First-principles data

Within DFT (LDA), ordered InP$_{0.5}$As$_{0.5}$ in P$\bar{4}$m2, No. 115 (+0.75% uniaxial strain along [001]) is found to have a strain energy of 0.261 meV/atom and a uniaxial stress σ (positive in tension) of 0.418 GPa. Within MEAM (force field), MnFeNi$_6$ in P4/mmm, No. 123 (+0.75% biaxial strain in the (001) plane) is found to have a strain energy of 0.946 meV/atom and a mean in-plane stress σ$_∥$ (positive = tensile) of 1.772 GPa. BaAuInAs$_2$ in P3m1, No. 156 (-3% uniaxial strain along [0001]) was studied in rev-vdW-DF2, where its strain energy equals 4.610 meV/atom and its uniaxial stress σ (positive in tension) equals -1.748 GPa. CaCH2O3Cl in C2/m (+2% biaxial strain in the (001) plane, other dimensions held) was studied in DFT (PBEsol), where its strain energy equals 3.843 meV/atom and its mean in-plane stress σ$_∥$ (positive = tensile) equals 2.958 GPa.